DFT results

## rhombohedral Hg2 Mg2 Te7 Zn3 (space group R3m, rhombohedral)
PBEsol results
remark: without LO-TO splitting
ω_max(Γ): 277 cm^-1